First-principles data

anatase TiO2 (I41/amd) doped with W on 6.25% of the Ti sites (1.8×10²¹ cm⁻³), periodic array of neutral dopants, at the undoped r2SCAN lattice, no spin-orbit coupling | DFT (r2SCAN) (remark: not checked against measurements) | magnetic moment per dopant 0.91 μB | magnetic moment on W 0.37 μB | magnetic moment on W's neighbors -0.02 μB
MgZnO2 (Pmc21) with W on 6.25% of the Zn sites (1.3×10²¹ cm⁻³), ordered alloy, periodic array of neutral dopants, at the undoped r2SCAN lattice, site symmetry 1, no spin-orbit coupling | TASK on r2SCAN geometries (remark: not checked against measurements; another form is close in energy, and other methods may prefer it) | magnetic moment per dopant 2 μB | magnetic moment on W 1.54 μB | magnetic moment on W's neighbors 0.03 μB